ScPt2In (space group P63/mmc) by DFT-PBEsol -> bulk modulus 154 GPa
rhombohedral GaNb2P (space group R-3m) by DFT-PBEsol -> bulk modulus 151 GPa
monoclinic CdNbI4 (space group C2/m) by rVV10 -> bulk modulus 21 GPa
tetragonal AgSr2LiO4 (space group P4/mmm) by SG4 -> bulk modulus 93 GPa
trigonal AlSiO3 (space group P-31m) by DFT-PBEsol -> bulk modulus 157 GPa
rhombohedral Sc4Sr3O9 (space group R3) by DFT-PBEsol -> bulk modulus 132 GPa
orthorhombic FeMnSi8 (space group Cmmm) by PET-OMat-S (machine-learned potential) -> bulk modulus 126 GPa
tetragonal InZrY2N (space group P4/mmm) by DFT-PBEsol -> bulk modulus 109 GPa